[DFT-r2SCAN] ordered SrLaAgSe₂.₅S₀.₅ (space group C2/m, monoclinic): mean clamped-ion dielectric constant = 6.514, n_∞ (orientational average) = 2.552
[AM05] SnZnTi₂ (space group P4/mmm, tetragonal), on the lattice of Ti2ZnAl: density of states within about 0.2 eV of the Fermi energy = 0.855 states/eV per atom, ⟨v_F⟩ = 3.101 10⁵ m/s
[DFT-r2SCAN] Al₂NbTi₃ (space group P-3m1, trigonal): softest optical mode frequency at q = 0 (negative if unstable) = 98.94 cm⁻¹
[DFT-r2SCAN] CuLaSe₂ (space group R-3m, rhombohedral): E_form = -1.36 eV atom⁻¹